Q: What does DFT (r2SCAN) give for Au2AgSn (space group P-6m2)?
A: The computed band gap is 0.00 eV.

Task: estimate the DFT (PBE) result for the molybdenum antimonide MoSb (space group #187).
Answer: DOS within ~0.2 eV of E_F 0.529 states/eV per atom and Fermi velocity averaged over the Fermi surface 4.868 10⁵ m/s

Task: estimate the DFT (r2SCAN) result for the calcium zinc antimonide CaZn₂Sb₂ (space group #164) (-0.5% biaxial strain in the (0001) plane).
Answer: strain-induced change in total energy 0.470 meV atom⁻¹ and mean in-plane stress σ_∥ (positive = tensile) -0.610 GPa

Q: What does DFT (PBEsol) give for hcp Ag (started as hcp)?
A: The DOS within ~0.2 eV of E_F is 0.290 states/eV per atom, the directionally averaged bare plasma frequency is 9.042 eV, the ħω_p,ab is 9.021 eV, the unscreened plasma frequency along c is 9.084 eV, the direction-averaged ρλ is 8.228 10⁻¹⁶ Ω m² and the resistivity–mean free path product in the basal plane is 8.023 10⁻¹⁶ Ω m².
As measured, Ag (Fm-3m) has a plasma energy of 9.2 eV (Drude fit with constant interband permittivity) and a plasma energy of 9.01 eV. As measured, Ag (phase not stated) has a plasma energy of 9.01 eV (Drude fit to measurements, epsilon infinity taken as 1).